First-principles data

RPBE on r2SCAN geometries gives Sn at an Zr site in a-Zr41Si11N48 (mean across local environments, one per site) (remark: not checked against measurements; a learned potential made the glass; some hops differ from the host atom's; some hops end in hardly any well; sites were chosen for an easy hop of the host's atom) an activation energy of the vacancy hop relative to Zr's own (barrier difference less binding) of -1.40 eV.
PBEsol on r2SCAN geometries predicts that Mg at an Zr site in a-Ru50Zr50 (mean across local environments, one per site) (remark: the same calculation in r2SCAN missed its lab check; a learned potential made the glass; only 1 site gave a value; sites were chosen for an easy hop of the host's atom) has an activation energy of the vacancy hop relative to Zr's own (barrier difference less binding) of -0.10 eV.